First-principles data

KLaCu<sub>2</sub>B<sub>2</sub>Se<sub>6</sub> in P-3, trigonal was studied in HSE06, of the electrons alone, at long wavelengths, where its refractive index anisotropy (Δn) equals 0.616 and its refractive index equals 2.165.
AgNbO<sub>3</sub> (silver niobate) in R3c, rhombohedral was studied in HSE06, of the electrons alone, at long wavelengths, where its refractive index anisotropy (Δn) equals 0.125 and its refractive index equals 2.300.